Computed values

Task: estimate the LDA result for a neutral O vacancy (next to 1 Ca and 5 Sr) in Sr3Ca2O5 (space group C2/m) (30-atom cell).
Answer: net spin magnetisation per cell 0.046 Bohr magnetons and largest single-site spin moment (m_max) 0.002 Bohr magnetons

Task: estimate the r2SCAN+D3(BJ) result for a (100)-oriented surface of Cd3SSe2 (space group I-4m2) (8.6 Å thin film) (remark: doubtful: it includes the strain energy of another functional's geometry).
Answer: surface energy per unit area 0.49 J m-2

Q: What does PBEsol give for a (11-20)-oriented surface of PbSe2Ta (space group P-6m2) (7.0 Å thin film)?
A: The computed band gap is 0.00 eV.
When bulk PbSe2Ta (P-6m2) is measured, the band gap is 0 eV (a metal, no gap).

Q: What does PBEsol give for a (111)-oriented surface of fluorite-type cobalt disilicide (space group Fm-3m) (12.2 Å thin film) (remark: doubtful: it includes the strain energy of another functional's geometry)?
A: The surface energy per unit area is 1.75 J m-2.

Task: estimate the PBE result for a (110)-oriented surface of B2 cesium hydride (10.9 Å thin film).
Answer: CBM depth below vacuum 0.79 eV

Q: What does WC give for a (100)-oriented surface of B19 MoPt (9.0 Å thin film)?
A: The DOS within ~0.2 eV of EF is 0.942 states/eV per atom.

Q: What does PBE give for CoGeIrSi (space group P2_1)?
A: The average volume per atom is 13.3 A^3/atom.

Task: estimate the PBEsol result for the (001) surface of Re2SiGe (space group P21) (9.7 Å film).
Answer: ⟨dNN⟩ 2.425 Å, z_max − z_min of the slab's atomic positions 8.835 Å and shortest interatomic contact 2.336 Å